Simulation summary

[r2SCAN] MgCo6As3P (Amm2, no. 38): plasma frequency = 1.41 eV, rms Fermi velocity = 1.77 ×10⁵ m/s, resistivity times mean free path = 48.3 ×10⁻¹⁶ Ω m², lowest plasma frequency = 0.44 eV, highest plasma frequency = 2.15 eV, resistivity times mean free path along best axis = 22.4 ×10⁻¹⁶ Ω m²
[r2SCAN] PdAg14Au (Amm2, no. 38): plasma frequency = 7.07 eV, rms Fermi velocity = 11.1 ×10⁵ m/s, resistivity times mean free path = 11.6 ×10⁻¹⁶ Ω m², lowest plasma frequency = 6.57 eV, highest plasma frequency = 7.75 eV, resistivity times mean free path along best axis = 10.3 ×10⁻¹⁶ Ω m²
[r2SCAN] ZrNi4Zn3 (Pmma, no. 51): plasma frequency = 3.34 eV, rms Fermi velocity = 4.05 ×10⁵ m/s, resistivity times mean free path = 19.5 ×10⁻¹⁶ Ω m², lowest plasma frequency = 2.04 eV, highest plasma frequency = 3.84 eV, resistivity times mean free path along best axis = 15.3 ×10⁻¹⁶ Ω m²
[r2SCAN] Cu2GaS3 (Cc, no. 9): plasma frequency = 2.69 eV, rms Fermi velocity = 3.19 ×10⁵ m/s, resistivity times mean free path = 23.4 ×10⁻¹⁶ Ω m², lowest plasma frequency = 2.29 eV, highest plasma frequency = 3.12 eV, resistivity times mean free path along best axis = 17.4 ×10⁻¹⁶ Ω m²
[r2SCAN] La4RhGe3 (Pmm2, no. 25): plasma frequency = 2.28 eV, rms Fermi velocity = 2.75 ×10⁵ m/s, resistivity times mean free path = 28.9 ×10⁻¹⁶ Ω m², lowest plasma frequency = 1.41 eV, highest plasma frequency = 2.82 eV, resistivity times mean free path along best axis = 20.8 ×10⁻¹⁶ Ω m²
[r2SCAN] CaMg2Zn6 (Immm, no. 71): plasma frequency = 5.66 eV, rms Fermi velocity = 8.64 ×10⁵ m/s, resistivity times mean free path = 14.6 ×10⁻¹⁶ Ω m², lowest plasma frequency = 5.34 eV, highest plasma frequency = 6.19 eV, resistivity times mean free path along best axis = 13.6 ×10⁻¹⁶ Ω m²
[r2SCAN] Pa8HfS17 (C2/m, no. 12): plasma frequency = 0.63 eV, rms Fermi velocity = 0.85 ×10⁵ m/s, resistivity times mean free path = 111 ×10⁻¹⁶ Ω m², lowest plasma frequency = 0.54 eV, highest plasma frequency = 0.76 eV, resistivity times mean free path along best axis = 77.2 ×10⁻¹⁶ Ω m²
[r2SCAN+rVV10] anti-PbO-type cobalt(II) selenide: plasma frequency = 2.17 eV, rms Fermi velocity = 2.09 ×10⁵ m/s, resistivity times mean free path = 23.9 ×10⁻¹⁶ Ω m², lowest plasma frequency = 1.69 eV, highest plasma frequency = 2.37 eV, resistivity times mean free path along best axis = 20.1 ×10⁻¹⁶ Ω m²
[r2SCAN+rVV10] Rb3Mn2S4 (C2/c, no. 15): plasma frequency = 1.01 eV, rms Fermi velocity = 1.66 ×10⁵ m/s, resistivity times mean free path = 99.9 ×10⁻¹⁶ Ω m², lowest plasma frequency = 0.36 eV, highest plasma frequency = 1.67 eV, resistivity times mean free path along best axis = 44.1 ×10⁻¹⁶ Ω m²
[r2SCAN] La2CuAg2 (Amm2): plasma frequency = 3.83 eV, rms Fermi velocity = 4.68 ×10⁵ m/s, resistivity times mean free path = 16.3 ×10⁻¹⁶ Ω m², lowest plasma frequency = 3.60 eV, highest plasma frequency = 3.98 eV, resistivity times mean free path along best axis = 15.1 ×10⁻¹⁶ Ω m²
[r2SCAN] eta-Mn3N2 (I4/mmm): plasma frequency = 3.91 eV, rms Fermi velocity = 4.75 ×10⁵ m/s, resistivity times mean free path = 16.5 ×10⁻¹⁶ Ω m², lowest plasma frequency = 1.83 eV, highest plasma frequency = 4.61 eV, resistivity times mean free path along best axis = 12.3 ×10⁻¹⁶ Ω m²
[r2SCAN] W4Fe2C (Fd-3m): plasma frequency = 3.06 eV, rms Fermi velocity = 2.89 ×10⁵ m/s, resistivity times mean free path = 17.6 ×10⁻¹⁶ Ω m², spin polarisation of current = 40 %
[r2SCAN] Zr5Ti5Ge6 (Amm2): plasma frequency = 2.48 eV, rms Fermi velocity = 3.00 ×10⁵ m/s, resistivity times mean free path = 25.0 ×10⁻¹⁶ Ω m², lowest plasma frequency = 2.17 eV, highest plasma frequency = 2.95 eV, resistivity times mean free path along best axis = 17.6 ×10⁻¹⁶ Ω m²
[r2SCAN] Ca6Pd2Si (P-62m, no. 189): plasma frequency = 2.72 eV, rms Fermi velocity = 3.58 ×10⁵ m/s, resistivity times mean free path = 26.0 ×10⁻¹⁶ Ω m², lowest plasma frequency = 2.42 eV, highest plasma frequency = 3.23 eV, resistivity times mean free path along best axis = 20.1 ×10⁻¹⁶ Ω m²
[r2SCAN] PaRuPH (P4/nmm, no. 129): plasma frequency = 3.24 eV, rms Fermi velocity = 3.16 ×10⁵ m/s, resistivity times mean free path = 15.5 ×10⁻¹⁶ Ω m², lowest plasma frequency = 2.79 eV, highest plasma frequency = 3.45 eV, resistivity times mean free path along best axis = 13.7 ×10⁻¹⁶ Ω m²
[r2SCAN] Ca2IrB10 (Pbam): plasma frequency = 2.97 eV, rms Fermi velocity = 4.63 ×10⁵ m/s, resistivity times mean free path = 27.9 ×10⁻¹⁶ Ω m², lowest plasma frequency = 2.32 eV, highest plasma frequency = 3.88 eV, resistivity times mean free path along best axis = 17.2 ×10⁻¹⁶ Ω m²